Computed values

formula  symmetry  case  theory  result  experiment
LaY₂SnN  P4/mmm, no. 123  -  r2SCAN  intensity reflection coefficient at 450 nm 41 %; intensity reflection coefficient at 550 nm 35 %; intensity reflection coefficient at 633 nm 29 %; intensity reflection coefficient at 650 nm 30 %  -
GaS  R3m  -  r2SCAN+rVV10  Pugh's ductility index (B/G) 1.54; compressional wave velocity 4.13 km/s; speed of sound (transverse waves) 2.44 km/s; average sound velocity 2.70 km/s; Debye temperature (ΘD) 289 K; κL,min 0.65 W/(m·K)  GaS (hexagonal, P63/mmc): Debye temperature = 215 K
Mg₄In₃Al  P4/mmm, no. 123  -  r2SCAN  minimum magnesium–aluminum bond distance d_min 2.99 Å; minimum magnesium–indium bond distance d_min 3.07 Å  -
KEu₄F₁₀  I4/m, no. 87  -  r2SCAN  calculated bandgap energy 0.00 eV  -
Sc₅Rh₄Ir  P4/mmm, no. 123  -  r2SCAN  hyperbolic bandwidth 0.00 eV; mean interband ε″ (800–2500 nm) 47  -
Ca4Au3Sn  R-3m  119Sn Mössbauer spectrum  r2SCAN  Sn IS vs. CaSnO₃ or SnO₂ 2.07 mm/s; Sn Mössbauer ΔEQ -0.06 mm/s; EFG Vzz (Sn) 0.74 ×10²¹ V/m²; EFG asymmetry parameter η at the Sn site 0.00  -
NiMn₂Te₂  Ibam, no. 72  -  HSE06  calculated bandgap energy 0.72 eV  -
Pd4AuHgAs  P4/mmm  -  r2SCAN  EFG Vzz (As) 0.73 ×10²¹ V/m²; EFG asymmetry parameter η at the As site 0.00; As NQCC (absolute value) 5.49 MHz; As NQR frequency ν_NQR (highest line) 2.75 MHz  -
LaMg2In3  P63/mmc  -  r2SCAN  unscreened Drude plasma energy 4.30 eV; lowest bare plasma energy over all polarisations 3.86 eV; lowest plasmon energy 11.31 eV; −ε1/ε2 at 633 nm 0.64; αs (opaque sample) 31 %; VLT (10 nm film) 20 %  -
Cu₃WO₆  Pa-3, no. 205  -  r2SCAN  bulk modulus K 131 GPa  -
TiMoSn  I4/mmm  -  r2SCAN  bulk modulus K 127 GPa  -
Rb₅LaMo₄O₁₆  P2/m, no. 10  -  r2SCAN with spin–orbit coupling  magnitude of the valence-band spin splitting 0.00 meV; valence-band spin-splitting constant 0.00 eV Å; conduction band spin-splitting energy 0.00 meV; k-linear conduction-band spin-splitting coefficient 0.00 eV Å  -
CsBeScTe₃  Cmcm, no. 63  -  r2SCAN+rVV10  Be NQCC (absolute value) 0.228 MHz; Be NQR frequency ν_NQR (highest line) 0.130 MHz; EFG Vzz (Sc) 1.65 ×10²¹ V/m²; EFG asymmetry parameter η at the Sc site 0.47; Sc NQCC (absolute value) 8.80 MHz; Sc NQR frequency ν_NQR (highest line) 1.84 MHz  -
Tb₃Ga₂  I4/mcm, no. 140  -  r2SCAN  average net Bader charge per Tb atom 1.28 e; average net Bader charge per Ga atom -1.92 e  -
CrMn₅Co₆  Immm, no. 71  -  r2SCAN  formation energy from the elements -0.09 eV/atom  -
Rh₄ZnAl₅  P4/mmm, no. 123  -  r2SCAN  ε2 at 0.5 eV excluding the intraband (Drude) term 63; ε2 at 0.75 eV excluding the intraband (Drude) term 35; ε2 at 1 eV excluding the intraband (Drude) term 28; ε2 at 1.25 eV excluding the intraband (Drude) term 29; ε2 at 1.5 eV excluding the intraband (Drude) term 24; ε2 at 2 eV excluding the intraband (Drude) term 18  -